Simulation summary

We ran r²SCAN ΔSCF on r²SCAN+rVV10 geometries on a C atom (in C9H21O3Ti; bonded to H, O and 2 C; one of 3 alike) of the adsorbed product of the step O-H* + Ti(OiPr)4 → O-Ti(OiPr)3* + iPrOH on hydroxylated wurtzite ZnO(10-10), with 3.0 terminal OH, 3.0 bridging OH and 3.0 H2O per nm² (coverage 0.75 per nm²) (remark: its lab check passed, but had no case like this; the product may have lower forms) and found that its C 1s binding energy (referenced to the vacuum level of the adsorbate-free surface, calibrated to one measured line) is 291.16 eV.
We ran HSE06 ΔSCF on r²SCAN+rVV10 geometries on a C atom (in C7H9Mn; bonded to 3 H and C) of the adsorbed product of the step Si-H* + Mn(EtCp)2 → Si-Mn(EtCp)* + EtCpH on Si(100)-(2×1), with one H on each dimer atom (coverage 0.85 per nm²) (remark: its lab check passed, but had no case like this; the product may have lower forms) and found that its C 1s binding energy (referenced to the vacuum level of the adsorbate-free surface, calibrated to one measured line) is 289.89 eV.
When a C atom (bonded to H, 2 C and Hf; one of 5 alike) of intact adsorbed HfCp(NMe2)3 on La2O3(0001) (hexagonal phase, clean surface) (adsorbate coverage of 0.83 per nm²) is calculated with HSE06 ΔSCF on r²SCAN+rVV10 geometries (remark: its lab check passed, but had no case like this; a little less sure, as it converged slowly), the C 1s binding energy (referenced to the vacuum level of the adsorbate-free surface, calibrated to one measured line) is 289.07 eV.
We ran r²SCAN ΔSCF on r²SCAN+rVV10 geometries on a C atom (bonded to 2 H, C and P) of intact adsorbed BuPO3H2 on monoclinic ZrO2(-111) hydroxylated to 4.5 bridged OH groups/nm² (adsorbate coverage of 0.75 per nm²) (remark: its lab check passed, but had no case like this; at best metastable, as a reacted form is lower) and found that its C 1s binding energy (referenced to the vacuum level of the adsorbate-free surface, calibrated to one measured line) is 290.00 eV.